First-principles data

According to HISS, V_O in amorphous In-La-O (In:La = 5:1 at. ratio) (mean over sites) (remark: a learned potential made the glass; not checked against measurements; some of its traps are shallow in r2SCAN, and may ionise in a larger cell; at some sites another trap is over 1 eV lower) has a (2+/0) defect level below the bottom of the conduction band of -0.14 eV, an energy of the conduction band minimum relative to the (+2/0) transition level, after any downhill hop at each charge of -0.26 eV and a trap depth of ε(+2/0) below the CBM, no hop between the two charge states of -0.02 eV.